Computed values

Formula & Space group & System & Functional & Remark & Result \\
\hline
Hf₄GaP & I422 & - & r2SCAN & - & G-modulus 102 GPa; elastic modulus 247 GPa; Poisson's ratio ν 0.21; density ρ 12.2 g cm⁻³; bulk modulus B 143 GPa; A_U 0.06 \\
RuS₂ & Pnnm & - & r2SCAN shifted to the HSE06 gap & - & refractive index in the long-wavelength limit 3.59; ε_inf 12.9; refractive index at 589 nm 4.13; long-wavelength refractive-index anisotropy 0.192; birefringence Δn at 589 nm 0.362; energy at which direct absorption first reaches 1 per micrometre 2.32 eV \\
MnRhO₄ & P2₁/c & - & r2SCAN+U & - & G-modulus 107 GPa; elastic modulus 280 GPa; Poisson's ratio ν 0.30; density ρ 6.24 g cm⁻³; bulk modulus B 232 GPa; A_U 3.0 \\
LiAcOTe & P4/nmm & - & r2SCAN & - & energy above the hull (EAH) 0.0 meV/atom; atomisation energy per atom 5.07 eV per atom; density ρ 6.74 g cm⁻³; ΔE_f with SOC -2.510 eV per atom \\
EuAl₂Se₄ & Cccm & 151Eu Mössbauer effect & r2SCAN+rVV10 & - & Eu isomer shift δ (vs. EuF₃) -14.0 mm/s; e²qQ for Eu 7.47 mm/s; zz component of the Eu electric-field-gradient tensor in its principal axis system 5.94 ×10²¹ V/m²; EFG asymmetry parameter η at the Eu site 0.49 \\
Sc₄MgIn₅ & P4/mmm & - & r2SCAN & - & g(E_F) 0.60 per eV per atom \\
GeP₂S₆ & R3 & - & r2SCAN+rVV10 shifted to the HSE06 gap & - & ordinary refractive index at 589 nm 3.14; RI at 589 nm (along c) 2.71 \\
CsScCl₄ & Pbcn & - & r2SCAN+rVV10 & - & energy above the hull (EAH) 62 meV/atom; atomisation energy per atom 4.18 eV per atom; density ρ 2.48 g cm⁻³ \\
Ca₃Cu₄Ge₄ & Immm & - & r2SCAN & - & g(E_F) 0.38 per eV per atom \\
La₃Pt₂Si₂N₃ & I4/mmm & - & r2SCAN & - & 11 component of the elastic stiffness tensor in Voigt notation 200 GPa; 12 component of the elastic stiffness tensor in Voigt notation 105 GPa; 13 component of the elastic stiffness tensor in Voigt notation 114 GPa; 33 component of the elastic stiffness tensor in Voigt notation 326 GPa; 44 component of the elastic stiffness tensor in Voigt notation 76.3 GPa; 66 component of the elastic stiffness tensor in Voigt notation 65.9 GPa \\
Ag₅In₂F₁₂ & C2/m & - & HSE06 & - & calculated band gap 1.72 eV \\
C14H16CdN2O6S & C2/c & - & r2SCAN+rVV10 & - & hole mass 3° off the c-axis 2.7 m_0; m_h at 3° to the (100) plane normal 8.1 m_0; hole effective mass along b 9.0 m_0 \\
YPd₇Cu₅ & Imm2 & - & r2SCAN & - & perceptual lightness L* 80; colour parameter a* 1; color parameter b* 2; C* (CIELAB color) 2 \\
Mg₂ZnGa₃ & Cm & - & r2SCAN & - & g(E_F) 0.20 per eV per atom \\
Sr₂MnO₃S & P4/nmm & - & r2SCAN & - & average Bader volume per Sr atom 16.0 Å³; average Bader volume per Mn atom 7.4 Å³; average Bader volume per O atom 13.1 Å³; average Bader volume per S atom 26.2 Å³ \\
AgTi₄S₈ & C2/m & - & r2SCAN & - & calculated band gap 0.00 eV \\
CaTb₂Te₄ & P2/m & - & r2SCAN+rVV10 & - & effective mass of electrons 0.36 m_0 \\
Cu₂MnSnTe₂Se₂ & C2 & - & r2SCAN+rVV10 & - & average Bader volume per Cu atom 16.1 Å³; average Bader volume per Mn atom 16.3 Å³; average Bader volume per Sn atom 24.0 Å³; average Bader volume per Te atom 37.3 Å³; average Bader volume per Se atom 30.4 Å³ \\
Mg₂Cu₂SbAs & Pm & - & r2SCAN & - & N(E_F) including spin-orbit coupling 0.07 per eV per atom \\
PdV2Se2S4 & C2/m & - & r2SCAN+rVV10 & - & formation energy from the elements -0.72 eV per atom \\
Fe3Rh2Ir3 & Pmmm & - & r2SCAN & - & ρλ along the worst axis 9.77 ×10⁻¹⁶ Ω m²; transport spin polarisation 13 % \\
BaHo₄Si₅O₁₇ & P2₁/m & - & r2SCAN & 4f levels left out & calculated band gap 5.54 eV \\
LaMgAl & P6₃mc & - & r2SCAN & - & average Bader volume per La atom 27.1 Å³; average Bader volume per Mg atom 10.2 Å³; average Bader volume per Al atom 44.3 Å³ \\
La₂CoNiSi₄ & Amm2 & - & r2SCAN & - & Drude plasma frequency 2.98 eV; rms Fermi velocity ⟨v_F²⟩^(1/2) 3.61 ×10⁵ m/s; ρ_0λ product 21.8 ×10⁻¹⁶ Ω m²; min. plasma freq. 1.86 eV; ħω_p (max) 3.65 eV; figure of merit ρλ along the optimal transport axis 15.0 ×10⁻¹⁶ Ω m² \\